compound; space group; method; result
La2Co14B; P42/mnm; DFT-r2SCAN; "Bader volume averaged over La sites 20.1 Å³; Bader volume averaged over Co sites 12.4 Å³; Bader volume averaged over B sites 8.8 Å³"
uranium trialuminide (UAl3); Pm-3m; DFT-r2SCAN; "plasma frequency 4.83 eV; square root of the mean-square Fermi velocity 5.82 ×10⁵ m/s; resistivity–mean free path product (ρλ) 13.7 ×10⁻¹⁶ Ω m²"
K2LiEuI6; Fm-3m; r2SCAN+rVV10; calculated VBM–CBM gap 0.00 eV
barium ethanedioate (BaC2O4); P-1; DFT-r2SCAN; "Bader volume averaged over Ba sites 24.7 Å³; Bader volume averaged over C sites 5.3 Å³; Bader volume averaged over O sites 16.3 Å³"
Fr2TlCrF6; Fm-3m; r2SCAN+U; "Bader volume averaged over Fr sites 37.5 Å³; Bader volume averaged over Tl sites 26.6 Å³; Bader volume averaged over Cr sites 7.5 Å³; Bader volume averaged over F sites 14.8 Å³"
AcCrO3; Pm-3m; r2SCAN+U; electron effective mass 0.85 m0
C9H14Cl3HgN; Ama2; r2SCAN+rVV10; "calculated E_g (direct) 3.60 eV; calculated fundamental gap including spin–orbit effects 3.55 eV"
LaPd2SnP; P4/nmm; DFT-r2SCAN; N(E_F) including spin-orbit coupling 0.38 per eV per atom
NbCoAu; Cmcm; DFT-r2SCAN; N(E_F) including spin-orbit coupling 0.54 per eV per atom
Li2Mg8Ni; C2/m; DFT-r2SCAN; "Ni 3d orbital occupancy per atom 9.2; centre of gravity of the occupied Ni 3d states with respect to the Fermi energy -1.43 eV"
EuCu2Sb2; P4/nmm; DFT-r2SCAN; "centre of gravity of the occupied Sb 5s states with respect to the Fermi energy -9.78 eV; Sb 5p orbital occupancy per atom 3.8; centre of gravity of the occupied Sb 5p states with respect to the Fermi energy -3.47 eV"
SrIn2Sn6; Cmmm; DFT-r2SCAN; "EFG V_zz (Sr) 6.88 ×10²¹ V/m²; strontium electric field gradient (EFG) asymmetry parameter 0.24; size of the Sr NMR quadrupolar coupling C_Q 50.7 MHz; maximum strontium nuclear quadrupole resonance (NQR) frequency 8.42 MHz; EFG V_zz (In) -1.97 ×10²¹ V/m²; indium electric field gradient (EFG) asymmetry parameter 0.32"